Computed values

When an N atom (bonded to 2 Si at 1.62 Å with an angle of 128°; 3.5 Å from the defect's centre; 3.7 Å into the amorphous Si3N4 from the interface) at an N vacancy (charge -1; 5.8 Å into the amorphous Si3N4 from the interface) in a stack of SiO2-on-Si3N4 structure is calculated with HSE (remark: one small model of the interface), the intrinsic-atomic-orbital (IAO) charge of N (ground state) is -1.20 e.